First-principles data

[r2SCAN] amorphous 1:2:1 indium-gallium-zinc oxide, O atom (bonded to 1 In and 2 Ga; 3.41 Å from the defect) at interstitial H (charge -1; as a hydroxyl; nearest metals Zn at 2.3 Å, Zn at 2.4 Å, Ga at 2.6 Å, Zn at 2.8 Å and Ga at 3.1 Å) (remark: such values missed their lab check; a learned potential made the glass; metals trap two of the electrons, and in HSE06 such forms are almost never as stable as charge +1): nuclear quadrupole coupling constant C_Q of ¹⁷O = 6.07 MHz, asymmetry parameter η of the electric field gradient tensor = 0.59
[HSE06 on r2SCAN geometries] a-InGaO (In:Ga = 1:5), O atom (bonded to 2 In and 2 Ga at 1.93 to 2.21 Å), defect-free, quenched sample 5 (remark: such values missed their lab check; a learned potential made the glass; the sign means little, as η is near 1): nuclear quadrupole coupling constant C_Q of ¹⁷O = -1.56 MHz